First-principles data

| crystal | symmetry | system | method | work function [eV] |
|---|---|---|---|---|
| CGeV₃ | Cmcm | (130)-oriented surface | r²SCAN+rVV10 | 4.6 |
| B33 HfPt | - | (010)-oriented surface | r2SCAN | 4.1 |
| Cu₄La₃Sb₄ | Immm | (107)-oriented surface | r2SCAN | 3.9 |
| CuGe₂Nd₃ | Pnma | (100)-oriented surface | r2SCAN | 3.2 |
| B₂Ce₃N₄ | Immm | (001)-oriented surface | r2SCAN | 2.0 |
| TiV₄W | C2/m | (310)-oriented surface | r2SCAN | 4.6 |
| Ge₂Hf₃ | P4/mbm | (301)-oriented surface | PBEsol | 4.1 |
| Ag₂CeSi₂ | I4/mmm | (103)-oriented surface | r2SCAN | 3.9 |
| Au₅Sr₇ | C2/m | (101)-oriented surface | r2SCAN | 2.7 |